* low-cristobalite SiO₂(101) (single-silanol coverage: 4.9 nm⁻²), band of the Hf-O stretch of OH bonded to Hf (one mode per cell) at the reacting site after the step O-HfCl3* + H2O → O-HfCl2(OH)* + HCl (earlier: HfCl4 binds at O-H and loses Cl as HCl), 1.6 nm² surface cell: rev-vdW-DF2 (remark: not checked against measurements; the product may have lower forms; less sure, as it couples to atoms that were held) out-of-plane IR intensity per cell 0.4 km/mol